{"formula": "tetragonal LaGa₆AlN₈", "sg": "P-42m, tetragonal", "xc": "WC", "electron effective mass [electron masses]": 0.19}
{"formula": "AlBAs2", "sg": "R3m", "case": "at 5 GPa", "xc": "r²SCAN+D3(BJ)", "volume [Å³ per atom]": 17.1}
{"formula": "tetragonal SnTe₃", "sg": "P4/mmm, tetragonal", "xc": "HSE06", "remark": "without LO-TO splitting", "highest zone-center phonon [cm⁻¹]": 142}
{"formula": "rhombohedral BaIn₂SnO₆", "sg": "R3, rhombohedral", "xc": "HISS", "theoretical smallest direct gap [eV]": 3.711}
{"formula": "A15 Ti₃Au", "xc": "PET-OMAD-S (machine-learned potential)", "formation energy [eV per atom]": -0.41}
{"formula": "trigonal RbSnInCl₆", "sg": "P312, trigonal", "xc": "r2SCAN", "shear modulus (Hill average) [GPa]": 2.62, "Young's modulus (Hill average) [GPa]": 7.40, "elastic constant C11 [GPa]": 25.00, "elastic constant C12 [GPa]": 22.45, "elastic constant C13 [GPa]": 10.36, "elastic constant C33 [GPa]": 11.51}
{"formula": "monoclinic Ga₄Ge₄Te₃S", "sg": "Pm, monoclinic", "xc": "r²SCAN+rVV10", "bulk modulus [GPa]": 33}
{"formula": "rhombohedral Na₃HgF₆", "sg": "R3, rhombohedral", "case": "under 8 GPa", "xc": "r2SCAN", "change in volume [%]": -13.19}
{"formula": "tetragonal Sc₂MgSi₂", "sg": "P4/mbm, tetragonal", "xc": "MACE-MPA-0 (machine-learned potential)", "elastic constant C44 [GPa]": 81.44, "Poisson's ratio (Hill average)": 0.203, "longitudinal speed of sound in a polycrystal [km/s]": 7.777, "transverse speed of sound in a polycrystal [km/s]": 4.746, "elastic Debye temperature [K]": 588.1}
{"formula": "CoS2", "sg": "Pnnm", "xc": "LDA", "density of states within about 0.2 eV of the Fermi level [states/eV per atom]": 0.876, "largest spin moment on one atom [μB]": 0.002, "expt.": "CoS2 (pyrite type, Pa-3): ordered moment = 0.9 μB (for Co, neutron diffraction and NMR)"}
{"formula": "Sb2STeSe", "sg": "P2/m", "xc": "LDA", "remark": "without LO-TO splitting", "highest zone-center phonon [cm⁻¹]": 213}
{"formula": "monoclinic Sn₂S₂SeTe", "sg": "Pm, monoclinic", "xc": "LDA", "density of states within about 0.4 eV of the Fermi level [states/eV per atom]": 0.191}